DFT results

According to r²SCAN, Ta4Pt5Pd [P4/mmm] (+1.5% uniaxial strain along [100]) has a volume of 16 Å³/atom.
According to r2SCAN+rVV10, C<sub>34</sub>H<sub>16</sub> [P2<sub>1</sub>/c] has a theoretical smallest direct gap of 1.527 eV.
At the HSE level, Cd1 Pb4 S4 Se1 [R3m] shows a theoretical smallest direct gap of 1.013 eV.
At the PET-OMAD-S (machine-learned potential) level, Ti3NbSi2 [Cmcm] shows a volume of 15 Å³/atom.
At the GGA-PBEsol level, Sc2Ni6B [Fm-3m] (+2.4% uniaxial strain along [110]) shows a density of states within about 0.2 eV of the Fermi level of 0.603 states/eV per atom, an energy relative to the unstrained cell of -0.595 meV/atom and a uniaxial stress, positive in tension of 0.710 GPa.
At the r²SCAN level, Ag3 Al5 Ir1 Ru1 [Cm] shows a mean distance from the Ag site to its first shell of neighbours of 2.800 Å.
At the r²SCAN level, Ga1 Pt2 Sc1 [P4/mmm] shows a volume of 16 Å³/atom.
At the LDA level, TiBrI2 [Ama2] (+3% uniaxial strain along [010], other dimensions held) (remark: doubtful: the k-mesh, or the interpolation on it, may be too coarse) shows a density of states within about 0.2 eV of the Fermi level of 1.159 states/eV per atom, a spin polarisation near the Fermi level of 83.33 % and a largest spin moment on one atom of 0.529 μB.
According to GGA-PBEsol, Hf1 Y5 Zn6 [Immm] has a formation energy of -0.3 eV/atom.
According to GGA-PBEsol, Bi2 Ge1 In4 Te1 [I-42m] has an elastic constant C44 of 21.09 GPa, a Poisson's ratio (Hill average) of 0.314, a longitudinal speed of sound in a polycrystal of 3.067 km/s, a transverse speed of sound in a polycrystal of 1.597 km/s and an elastic Debye temperature of 162.5 K.
According to r²SCAN, MgAg2SiSe4 [I-42m] has a bulk modulus of 54 GPa.
According to MS0, C3 Hf1 Ta2 W1 [R3m] (remark: doubtful: it includes the strain energy of another functional's geometry) has a formation energy of -0.4 eV/atom.
At the AM05 level, Cu1 Sn1 Zr6 [Pm-3] shows a volume of 20 Å³/atom.
At the HSE06+D3 level, C<sub>6</sub>H<sub>4</sub>F<sub>8</sub>N<sub>2</sub>O<sub>6</sub> [P-1] (under biaxial strain of +1.6% in the (100) plane) shows a theoretical band gap of 6.4 eV.
According to M06-2X, ordered AlP<sub>0.5</sub>Sb<sub>0.5</sub> [I-42d] ([100] axis strained uniaxially by -0.8%) has a theoretical smallest direct gap of 3.725 eV.
According to r²SCAN, Pd8 Pt4 Ta1 Zr3 [I4/mmm] has a density of 13.61 g/cm³, a mean distance to the nearest neighbour of 2.778 Å, a lattice constant a of 7.924 Å, a lattice constant c of 8.108 Å and a mean distance from the Ta site to its 12 nearest neighbours of 2.798 Å.